Computed values

Compound & Case & Functional & Remark & r(Cl_ads–Al_surf) [angstrom] & d$_{min}$(Cl_ads–Ru_surf) [angstrom] & Cl-Ru bond length to surface (max) [angstrom] & z − z(top heavy atom of the adsorbate-free surface) [angstrom] \\
\hline
bare RuAl(110) & Cl atom (bonded to Al and 2 Ru of the surface; one of 2 alike) of reacted SiCl4 (split into Cl2Si (on Ru) and 2 × Cl (on Al and Ru)), coverage 1.00 per nm² & r2SCAN+rVV10 & other products may be lower & 2.39 & 2.47 & 2.51 & 1.9 \\